Computed values

N12-SX predicts that Sc6TeO12 (R-3) has a theoretical minimum direct energy gap of 5.702 eV.

HSE06 hybrid DFT predicts that the (110) surface plane of magnesium acetylide (MgC2) (P42/mnm) (8.3 Å film) has a theoretical minimum direct energy gap of 3.989 eV.

vdW-DF-cx gives the Rb2MgCl2Br2(100) surface (I4/mmm) (12.5 Å film) a theoretical minimum direct energy gap of 4.040 eV.

HSE06 hybrid DFT predicts that the Cd2Hg3S3Se2(010) surface (Imm2) (6.3 Å film) has a theoretical minimum direct energy gap of 1.640 eV.

HISS predicts that the Ba2MgS2I2(100) surface (I4/mmm) (5.0 Å film) has a theoretical minimum direct energy gap of 4.334 eV.

HSE06 hybrid DFT predicts that the (100) surface of CsLiMgS2 (I-4m2) (4.2 Å film) has a theoretical minimum direct energy gap of 3.803 eV.

HSE06 hybrid DFT gives the YInSnBr6(11-20) surface (P312) (3.7 Å film) a theoretical minimum direct energy gap of 3.260 eV.

HSE06@PBE predicts that WMoSSe3 (P21/m) has a theoretical minimum direct energy gap of 1.707 eV.

r²SCAN+rVV10 gives a sheet of SrGe2P2 (R-3m) (2 layers) a theoretical minimum direct energy gap of 0.353 eV.

HSE06 hybrid DFT predicts that the Au2ZnAt4(101) surface (I-42m) (17.1 Å film) has a theoretical minimum direct energy gap of 1.577 eV.

HSEsol predicts that the BaCuBiSe3(010) surface (P21/m) (10.4 Å film) has a theoretical minimum direct energy gap of 1.587 eV.

TASK predicts that the Fr5Br4I(100) surface (Immm) (5.2 Å film) (remark: doubtful: the result may have an error that comes from the set-up or the analysis) has a theoretical minimum direct energy gap of 5.404 eV.

DFT-LDA predicts that the Tl2CdGeS4(100) surface (I-42m) (3.8 Å film) has a theoretical minimum direct energy gap of 0.880 eV.

GGA-PBEsol predicts that the YSO(110) surface (Cmce) (7.7 Å film) has a theoretical minimum direct energy gap of 2.075 eV.

HSE06 hybrid DFT predicts that Sc2InN3 (Pmmn) has a theoretical minimum direct energy gap of 2.123 eV.

HLE16 gives the K3BAs2(110) surface (C2/c) (19.0 Å film) a theoretical minimum direct energy gap of 2.032 eV.

HSE06 hybrid DFT gives a (110) film of Rb2TeO2F4 (about 10 Å thick ({10-10} on the underlying hexagonal axes), with Tl for the outermost Rb) a theoretical minimum direct energy gap of 4.564 eV.

HSE12s gives the MgAgInSe3(010) surface (Cm) (8.5 Å film) a theoretical minimum direct energy gap of 2.469 eV.

HISS predicts that ScIn2GaN4 (Cm) has a theoretical minimum direct energy gap of 3.399 eV.

HSE06+D3 predicts that astatine (At) (Cmce) has a theoretical minimum direct energy gap of 1.676 eV.

HSE12s predicts that the K2HSBr(010) surface (P21/m) (9.6 Å film) has a theoretical minimum direct energy gap of 4.097 eV.

r2SCAN meta-GGA predicts that CsAlTe2 (I4/mcm) has a theoretical minimum direct energy gap of 2.568 eV.

HSEsol gives a (001) surface slab of CsNaZnS2 (about 8 Å thick (on the ordered crystal's own axes), with Se for the outermost S) a theoretical minimum direct energy gap of 2.851 eV.

HSE12s gives MgCd4S5 (R3m) a theoretical minimum direct energy gap of 2.453 eV.